First-principles data

| Crystal | Space group | System | Functional | Remark | Result |
|---|---|---|---|---|---|
| NbMoW5 | Cm, monoclinic | +1.5% biaxial strain in the (001) plane | GGA-PBEsol | doubtful: it relaxed to a cell whose proportions differ from the given one's by over 8% | volume 16.1 Å³ per atom |
| NbWS4 | Cm | - | GFN1-xTB (tight binding) | - | near-Fermi-level density of states (DOS, window half-width ≈ 0.2 eV) 0.720 states/eV per atom |
| VTiTaGe3 | Imm2 | at 10 GPa | MACE-MPA-0 (machine-learned potential) | - | volume 15.8 Å³ per atom |
| HfTaRu2O8 | C2/m, monoclinic | - | MACE-MPA-0 (machine-learned potential) | - | polycrystalline shear modulus in the Voigt-Reuss-Hill approximation 68.47 GPa; Hill Young's modulus E_H 184.4 GPa; Poisson's ratio ν_H in the Hill approximation 0.347; aggregate compressional wave velocity V_P 5.998 km s⁻¹; speed of sound (shear waves, polycrystal) 2.907 km s⁻¹; Debye temperature from elastic constants 427.5 K |
| ZnGa2GeN4 | I-42m, tetragonal | - | N12 | - | C33 273.0 GPa; C44 154.0 GPa; Poisson's ratio ν_H in the Hill approximation 0.259; aggregate compressional wave velocity V_P 7.301 km s⁻¹; speed of sound (shear waves, polycrystal) 4.164 km s⁻¹; Debye temperature from elastic constants 615.5 K |
| ZrMo2O8 | P-3m1, trigonal | +2% uniaxial strain along [1-100] | MACE-MPA-0+D3(BJ) (machine-learned potential) | - | energy difference ΔE with respect to the unstrained lattice 1.349 meV per atom; uniaxial stress (+ tensile, − compressive) 1.376 GPa |
| ZrTe3 | P4/mmm, tetragonal | - | HSE | doubtful: it includes the strain energy of another functional's geometry | formation enthalpy -0.10 eV/atom |
| CdZrO3 | Pnma, orthorhombic | at 10 GPa | DD-RSH-CAM | - | computed E_g^dir 5.307 eV |